First-principles data

[one-shot HSE06 on r2SCAN+rVV10 orbitals and geometries] a free-standing (111) film of 6 cation layers cut from monoclinic (P21/c) ZrO2, bare, doped with 1 La for Zr and 1 interstitial H per 49 Å² cell, dopants in the outermost cation layer (remark: the same calculation in r2SCAN+rVV10 missed its lab check): E_seg(La) relative to mid-slab sites (negative if the segregated site is preferred) = -2.671 eV per La